DFT results

elementary step Mo(N(CH<sub>3</sub>)<sub>2</sub>)(NH)* → Mo(NH)* + N(CH<sub>3</sub>)<sub>2</sub>* over β-Mo<sub>2</sub>N(001) with mixed Mo/N termination by rev-vdW-DF2 => transition-state Mo–N bond length for the bond being broken 2.98 Å, imaginary frequency of the transition state (magnitude, rigid slab) 201 cm⁻¹, Q<sub>ads</sub>^TS (Bader, net) -0.79 e, zero-point energy contribution to the forward activation barrier -0.05 eV
reaction Mo((CH3)3CN)2(CH3NCH2)(N(CH3)2)* → Mo((CH3)3CN)2(N(CH3)2)* + CH3NCH2* on Mo(111) by rev-vdW-DF2 (remark: the barrier may be too low, as DFT didn't follow the whole path) => transition-state Mo–N bond length for the bond being broken 2.81 Å, imaginary frequency of the transition state (magnitude, rigid slab) 26 cm⁻¹, Q<sub>ads</sub>^TS (Bader, net) -2.39 e, zero-point energy contribution to the forward activation barrier 0.00 eV